monoclinic GaScIn2N4 (space group Cm) by r2SCAN => mean distance between the indium site and the 6 closest atoms 2.290 Å
In6N3S2O (space group C2/m) by r2SCAN => mean distance between the indium site and the 6 closest atoms 2.530 Å
monoclinic In4Se5S (space group Pm) by HSE06 => mean distance between the indium site and the 6 closest atoms 2.804 Å
monoclinic NaLa2InTe4 (space group P2/m) by HSE06 => mean distance between the indium site and the 6 closest atoms 3.403 Å